Calculations on CoLiO4Pd (space group Imma) with r²SCAN+U yield a m*_DOS (electrons) of 1.0 m_0, a N_c at 300 K of 2.7e+19 cm^-3, an energy separation to the next conduction band of 0.00 eV, an effective mass of holes of 4.5 m_0, a hole density-of-states effective mass of 12 m_0 and an effective DOS N_v (T = 300 K) of 9.9e+20 cm^-3. Calculations on Sb2SrTe4 (space group Cmcm) with r²SCAN+rVV10 shifted to the HSE06 gap yield a long-wavelength refractive index of 4.91, an ε_inf of 24.1, a RI at 589 nm of 5.02, a zero-frequency electronic birefringence Δn(0) of 0.965, a birefringence at 589 nm of 2.131 and a direct absorption onset at α = 1 μm⁻¹ of 0.65 eV. Calculations on Br2Cl6Cs3U (space group C2/m) with r²SCAN+U yield a magnetic moment of 0.08 μB/atom. With r²SCAN+rVV10, we obtain for CdClF (space group R-3m) a closest Cd–F contact distance of 2.30 angstrom and a closest Cd–Cl contact distance of 2.61 angstrom. With r²SCAN, we obtain for ordered Sn0.5Ge0.5O2 (space group I41md) a hole effective mass m_h* in the (001) plane of 1.3 m_0 and a hole effective mass along [001] of 2.1 m_0. With r²SCAN+rVV10, we obtain for IrNiSe4 (space group P2/m) a mean atoms-in-molecules (AIM) charge on Ni of 0.47 e, a mean atoms-in-molecules (AIM) charge on Ir of 0.25 e and a mean atoms-in-molecules (AIM) charge on Se of -0.18 e. Calculations on HfNi4Rh (space group F-43m) with r²SCAN yield a Hf 5d orbital occupancy per atom of 3.1, an occupied Hf 5d band centre relative to E_F of -2.80 eV, a Ni 3d orbital occupancy per atom of 8.8, an occupied Ni 3d band centre relative to E_F of -2.05 eV, a Rh 4d orbital occupancy per atom of 8.4 and an occupied Rh 4d band centre relative to E_F of -2.42 eV. With r²SCAN, we obtain for MgRh2CuB (space group P4/mmm) a L* value of 76, a CIELAB a* of 4, a b* (CIELAB color) of -1 and a C*_ab of 4. With r²SCAN, we obtain for As2CaCu2 (space group I4/mmm) an imaginary part of the dielectric constant due to interband transitions at 0.5 eV of 9.7, an imaginary part of the dielectric constant due to interband transitions at 0.75 eV of 14, an imaginary part of the dielectric constant due to interband transitions at 1 eV of 21, an imaginary part of the dielectric constant due to interband transitions at 1.25 eV of 29, an imaginary part of the dielectric constant due to interband transitions at 1.5 eV of 24 and an imaginary part of the dielectric constant due to interband transitions at 2 eV of 8.2. With r²SCAN, we obtain for Rh3Zn (space group Cmmm) a L* value of 89, a CIELAB a* of 0.00, a b* (CIELAB color) of 6 and a C*_ab of 6. Calculations on HfS2 (space group Fd-3m) with r²SCAN yield an average Bader volume per Hf atom of 12.1 Å³ and an average Bader volume per S atom of 28.7 Å³. With r²SCAN, we obtain for AuBa2Si3 (space group Fmmm) a mean atoms-in-molecules (AIM) charge on Ba of 1.26 e, a mean atoms-in-molecules (AIM) charge on Au of -1.11 e and a mean atoms-in-molecules (AIM) charge on Si of -0.47 e. With r²SCAN, we obtain for N4SrZnZr2 (space group Cmcm) a m_e* along a of 0.32 m_0, an effective electron mass in the b direction of 0.77 m_0 and an electron effective mass along c of 1.4 m_0. With r²SCAN, we obtain for BaMg3Y2 (space group P4/mmm) a closest Y–Mg contact distance of 3.30 angstrom and a closest Ba–Mg contact distance of 3.77 angstrom. With r²SCAN+U, we obtain for CaCr2O14P4 (space group P1) a pressure coefficient of the band gap dE_g/dP of 42.1 meV/GPa, a calculated bandgap volume deformation potential α_V of -3.61 eV, a calculated dE_g^dir/d ln V of -3.59 eV, a d ln μ/d ln V of the magnetic moment μ of 0.06 and a bulk modulus of 85.8 GPa. With r²SCAN, we obtain for CSV2 (space group R-3m) a C_abs/V of a small sphere in water (400–700 nm) of 17 μm²/μm³ and a C_abs/V of a small sphere in water (700–1350 nm) of 5.2 μm²/μm³. With r²SCAN, we obtain for Ga2Pd2Sr3 (space group Pbcm) an average Bader volume per Sr atom of 21.1 Å³, an average Bader volume per Pd atom of 28.7 Å³ and an average Bader volume per Ga atom of 29.5 Å³. With r²SCAN, we obtain for Ce3N5P (space group I4/mcm) a m*_DOS (electrons) of 14 m_0, a N_c at 300 K of 1.3e+21 cm^-3, an energy separation to the next conduction band of the same spin of 0.00 eV, an energy offset to the CBM of the other spin channel of 0.40 eV, an effective mass of holes of 36 m_0 and a hole density-of-states effective mass of 14 m_0. With r²SCAN, we obtain for C2InSbTi4 (space group P-6m2) a shear modulus μ of 89.9 GPa, a Young's modulus E of 222 GPa, a Poisson's ratio ν of 0.24, a calculated density of 6.26 g/cc, a bulk modulus of 140 GPa and a universal anisotropy index A^U of 0.04. With r²SCAN, we obtain for Al5Sc2Zn (space group Pbam) a heat of formation of -0.47 eV atom⁻¹. Calculations on CsYP4O12 (space group P21/c) with r²SCAN yield a Cs 5p orbital occupancy per atom of 6.0, a Cs 5p-band center vs. VBM (occupied states) of -5.38 eV, an Y 4d orbital occupancy per atom of 1.1, an Y 4d-band center vs. VBM (occupied states) of -3.45 eV, a P 3p orbital occupancy per atom of 1.1 and a P 3p-band center vs. VBM (occupied states) of -5.43 eV. Calculations on LuO19Ta7 (space group P-6c2) with r²SCAN yield a m*_DOS (electrons) of 11 m_0, a N_c at 300 K of 9.5e+20 cm^-3, an energy separation to the next conduction band of 0.00 eV, an effective mass of holes of 7.0 m_0, a hole density-of-states effective mass of 8.1 m_0 and an effective DOS N_v (T = 300 K) of 5.8e+20 cm^-3. With r²SCAN+U, we obtain for Cs2Rb3PuO6 (space group C2/m) a closest Pu–O contact distance of 2.02 angstrom, a closest Rb–O contact distance of 2.77 angstrom and a closest Cs–O contact distance of 3.00 angstrom. With r²SCAN, we obtain for H4MgNdNi4 (space group Pmn21) (remark: 4f moments left out) a d ln μ/d ln V of the magnetic moment μ of 2.30 and a bulk modulus of 118 GPa.